{"compound": "F occupying an interstitial site at the coincidence-site-lattice (CSL) interface of tetragonal WSi2(110) and WC-structured TaN(0001) with Ta termination", "system": "areal solute density 1/0.71 nm⁻², commensurate 4:9 surface cells, θ = 0.2°, ε(TaN) = 3.1%, 2.3%", "method": "RPBE", "remark": "the same calculation in r2SCAN missed its lab check; an idealized interface, with no sites tried inside the TaN; the conductor would break within itself first", "Rice-Wang change in the work of separation per solute atom (negative if embrittling) (solute on the TaN fracture surface) [eV]": -3.70}
{"compound": "SiHCl3 adsorbed on the Rh(111) surface", "method": "detailed balance with unit sticking on optB88-vdW//rev-vdW-DF2", "remark": "the same calculation in rev-vdW-DF2 missed its lab check on binding energies; some starts fell apart, so it may be short-lived", "log10 of the desorption rate constant in s⁻¹ (200 °C)": 9.6, "log10 of the desorption rate constant in s⁻¹ (300 °C)": 10.6, "log10 of the desorption rate constant in s⁻¹ (400 °C)": 11.2}
{"compound": "gas-phase reaction SnCl3(OtBu) → SnCl3(OH) + Me2C=CH2", "method": "transition-state theory on r²SCAN-D4//PBE0-D3(BJ)", "remark": "not checked against measurements", "log10 of the high-pressure rate constant in s⁻¹ (200 °C)": -6.6, "log10 of the high-pressure rate constant in s⁻¹ (300 °C)": -2.9, "log10 of the high-pressure rate constant in s⁻¹ (400 °C)": -0.3}
{"compound": "gas-phase reaction W(SiMe3)F5 → WF5 + SiMe3", "method": "a collision-limit estimate on ωB97M-V//PBE0-D3(BJ)", "remark": "not checked against measurements", "log10 of an upper bound on the high-pressure rate constant in s⁻¹ (200 °C)": -1.0, "log10 of an upper bound on the high-pressure rate constant in s⁻¹ (300 °C)": 2.7, "log10 of an upper bound on the high-pressure rate constant in s⁻¹ (400 °C)": 5.2}
{"compound": "amorphous In-Ga-O with In:Ga = 1:2", "system": "O atom (bonded to 2 In and 2 Ga at 2.07 to 2.23 Å), quenched sample no. 2, free of defects", "method": "r²SCAN with semicore states", "remark": "such values missed their lab check; a learned potential made the glass; the sign means little, as η is near 1", "quadrupole coupling C_Q of ¹⁷O [MHz]": 1.88}
{"compound": "cubic ordered In0.75Al0.25As", "space_group": "P-43m", "system": "ruthenium-on-indium substitution, atomically ordered alloy", "method": "DD-RSH-CAM", "distance from the Ru atom to its nearest neighbour, As (charge +1) [Å]": 2.37, "displacement of the Ru atom from the lattice site (charge +1) [Å]": 0.02, "distance from the Ru atom to its nearest neighbour, As (charge 0) [Å]": 2.40, "displacement of the Ru atom from the lattice site (charge 0) [Å]": 0.12, "distance from the Ru atom to its nearest neighbour, As (charge -1) [Å]": 2.44, "displacement of the Ru atom from the lattice site (charge -1) [Å]": 0.01}
{"compound": "clean (0001) facet of Ru", "system": "tetrakis(dimethylamido)hafnium adsorbed on a full inhibitor layer of (dimethylamino)trimethylsilane (bound by SiMe3(NMe2) → SiC5H14N* + ½ H2; 1.9 per nm²), less one molecule per cell,, surface cell area 1.57 nm²", "method": "rev-vdW-DF2//r²SCAN+rVV10", "remark": "not checked against measurements", "molecular adsorption energy (negative if bound) [eV]": -1.58}
{"compound": "β-Si3N4(0001) with 6.0 OH and 6.0 NH per nm²", "system": "reaction Ru(dmbd)(CO)3 → Ru(dmbd)(CO)2* + CO (Ru(dmbd)(CO)3 = tricarbonyl(2,3-dimethylbutadiene)ruthenium), 1.50 nm² cell", "method": "optB88-vdW//r²SCAN+rVV10", "remark": "r2SCAN+rVV10 missed its lab check on barriers; the slab has a lower form", "activation barrier (from the adsorbed state) [eV]": 1.48, "transition-state energy (relative to the separated reactants) [eV]": 0.69}
{"compound": "melt-quenched amorphous InGaZnO4 (quench rate 3 K/ps)", "system": "O atom (bonded to 2 In, 1 Ga and 1 Zn; 3.01 Å from the defect) at an O vacancy (charge 0; the missing O was bonded to 2 In and 1 Ga; nearest metals Ga at 1.6 Å, In at 1.8 Å, In at 2.4 Å, Ga at 3.3 Å and Zn at 3.4 Å)", "method": "LAK on r²SCAN geometries", "remark": "such values missed their lab check; a learned potential made the glass", "quadrupole coupling C_Q of ¹⁷O [MHz]": -2.70}
{"compound": "gas-phase dissociation Zr(NEt2)2⁻ → Zr(NEt2) + NEt2⁻", "method": "ωB97M-V//ωB97X-D3(BJ)", "remark": "not checked against measurements; a ground state's spin is unsure", "dissociation energy at 0 K [eV]": 3.47}
{"compound": "SnO2 (P42/mnm) doped on the Sn site at an atomic ratio Mo/(Mo+Sn) of 4.17% (1.1×10²¹ cm⁻³)", "system": "periodic neutral impurities, r2SCAN lattice of the undoped host, spin-orbit coupling neglected", "method": "LAK on r²SCAN geometries", "remark": "not checked against measurements", "band velocity relative to the undoped band's (corrected for the array's band folding, conduction band, at the level that one electron per dopant would reach)": 0.95, "spectral weight kept by the unfolded band (conduction band, at the level that one electron per dopant would reach) [%]": 96, "share of the band on Mo (conduction band, at the level that one electron per dopant would reach) [%]": 0.6, "share of the band on the replaced atom before doping (conduction band, at the level that one electron per dopant would reach) [%]": 2.3}
{"compound": "a-HfO2 with 6.7 F/nm²", "system": "etch step *HfF4 + *O + HF(g) + HF(g) → *HfF4-F + *O-H + HF(g) (HF splitting its H-F bond over HfF4 and O, with a second HF as the proton's relay), one Hf at the site coordinated before the step to O at 1.96, 2.03 and 2.03 Å and F at 2.16, 2.18, 2.25 and 2.43 Å, 1.19 nm² simulation cell", "method": "rev-vdW-DF2//r²SCAN+rVV10", "remark": "not checked against measurements; one patch of a glass that a learned potential made; one site of one small amorphous model; the surface is metastable, as it has a lower form", "co-adsorption energy of both molecules before reaction (negative if bound) [eV]": -1.48}
{"compound": "cubic Ge", "space_group": "Fd-3m", "system": "under [110] uniaxial compressive stress", "method": "r2SCAN", "transverse strain (perpendicular to the load and to [001], at 0.8% compressive strain) [%]": 0.0, "transverse strain (perpendicular to the load and to [001], at 2% compressive strain) [%]": 0.1, "transverse strain (perpendicular to the load and to [001], at 4% compressive strain) [%]": 0.1, "transverse strain (perpendicular to the load and to [001], at 6% compressive strain) [%]": 0.3, "transverse strain (perpendicular to the load and to [001], at 8% compressive strain) [%]": 0.3, "transverse strain (perpendicular to the load and to [001], at 10% compressive strain) [%]": 0.6}
{"compound": "free film of brookite (Pbca) TiO2", "system": "bare, from bulk and surface energies alone", "method": "one-shot HSE06 on r²SCAN+rVV10 orbitals and geometries", "remark": "the same calculation in r2SCAN+rVV10 missed its lab check; probably wrong, as the bulk phases come out in the wrong order", "thickness above which it is more stable than the rutile (P42/mnm) phase (at that phase's density) [nm]": 2.5}
{"compound": "amorphous WO3 with 4.1 OH per nm² (a model of tungsten's native oxide)", "system": "(cyclopentadienyl)trimethoxohafnium adsorbed, 1.46 nm² cell, gas at 10 Pa", "method": "transition-state theory on optB88-vdW//r²SCAN+rVV10", "remark": "not checked against measurements; a structure isn't fully relaxed; one patch of a glass that a learned potential made; the adsorbed molecule has a nearly broken bond", "log10 of the equilibrium fractional coverage by the intact molecule, ignoring reactions (250 °C)": -0.8}
{"compound": "LiNbO3-type LiO3Ta", "system": "molybdenum-on-tantalum substitution, best-case growth conditions for incorporation, μ_Mo = -1.93 eV and μ_Ta = -5.36 eV with the elemental standard states as zero", "method": "r²SCAN with HSE06 band edges", "remark": "not checked against measurements", "formation energy with Fermi level at valence band top (charge +1) [eV]": -2.83, "formation energy with Fermi level at valence band top (charge 0) [eV]": 0.76, "formation energy with Fermi level at valence band top (charge -1) [eV]": 4.59, "formation energy with Fermi level at valence band top (charge -2) [eV]": 8.72, "formation energy with Fermi level in mid gap [eV]": -0.11}
{"compound": "Rh-for-Pd substitution in suspended single-layer penta-PdSe2", "method": "r²SCAN+rVV10", "remark": "a lower bound, as the guest's own compounds aren't counted; not checked against measurements", "formation energy when neutral (Se-rich, with Rh from fcc Rh) [eV]": 0.25, "formation energy when neutral (Pd-rich, with Rh from fcc Rh) [eV]": 0.75}
{"compound": "unimolecular decomposition of the isolated W(CO)3(NH3) cation to W(CO)2(NH3) + CO⁺", "method": "ωB97M-V//ωB97X-D3(BJ)", "remark": "not checked against measurements; far from the other functionals", "dissociation energy at 0 K [eV]": 9.98}
{"compound": "a Si dangling bond (backed by three O) with added H near the interface of SiO2 on Si(001) (model 3)", "system": "3.6 Å into the amorphous SiO2 from interface 2", "method": "r2SCAN", "remark": "one site in one model; a lower structure may be missing; the same calculation in HSE06 missed its lab check", "binding energy (positive if bound) relative to interstitial H 5.4 Å into the amorphous SiO2 (Fermi level at the VBM of Si) [eV]": 2.68, "binding energy (positive if bound) relative to interstitial H 5.4 Å into the amorphous SiO2 (Fermi level at mid-gap of Si) [eV]": 3.06, "binding energy (positive if bound) relative to interstitial H 5.4 Å into the amorphous SiO2 (Fermi level at the CBM of Si) [eV]": 3.44}
{"compound": "clean (100) surface of TiN", "system": "MoOF4 adsorbed on a full inhibitor layer of acetylacetone (enol) (bound by Hacac → C5H7O2* + ½ H2; 3.4 per nm²), less one molecule per cell,, 1.78 nm² supercell, gas pressure 10 Pa", "method": "transition-state theory on r²SCAN+rVV10", "remark": "not checked against measurements; its electronic state is in doubt; with estimated vibrations", "log10 of the equilibrium fractional coverage by the intact molecule, ignoring reactions (400 °C)": 0.0}
{"compound": "Ti(OiPr)4 adsorbed on bare AlN(10-10)", "system": "intact molecule, surface coverage 0.59 nm^-2", "method": "rev-vdW-DF2//r²SCAN+rVV10", "remark": "not checked against measurements", "adsorption energy (negative if bound) [eV]": -4.96}
{"compound": "a 5-atom Rh cluster on bare WC(0001), ending in W", "system": "lowest form found, unreacted with the surface", "method": "r²SCAN+rVV10", "remark": "this method missed its lab check; a larger cell may hold a lower, longer shape", "binding energy per atom against isolated adatoms (positive if bound) [eV]": 0.26, "energy to detach one atom as an isolated adatom [eV]": 0.33, "energy per atom relative to the bulk metal [eV]": -0.35, "binding energy per atom against free atoms (positive if bound) [eV]": 6.14, "energy to split into adsorbed clusters of 3 and 2 atoms [eV]": 0.60}
{"compound": "substitutional Mg (Ni site) at the (110) twin boundary of NiSi in the MnP structure", "system": "segregant areal density 2.94 nm^-2", "method": "LAK + Landauer transport", "remark": "the same calculation in r2SCAN missed its lab check on pure metals' clean boundaries; the solute changed the boundary's structure; may not be converged", "specific resistance added to the clean boundary's [fΩ m²]": 0.070, "specific resistance [fΩ m²]": 1.26, "mean electron reflection probability [%]": 43.0, "Landauer conductance per area [×10¹⁵ S/m²]": 0.3414}
{"compound": "4H-SiC:N (P63mc, [N] = 1.0×10²¹ cm⁻³, 2.08% of C sites)", "system": "dopants: neutral and periodic, site: quasi-cubic, neighbors: 4 Si, lattice: undoped r2SCAN, site symmetry: 3m, SOC: off", "method": "TASK on r²SCAN geometries", "remark": "the same calculation in HSE06 missed its lab check; another form is close in energy, and other methods may prefer it", "computed change in the band gap on doping (between the host-like band edges) [eV]": -0.053}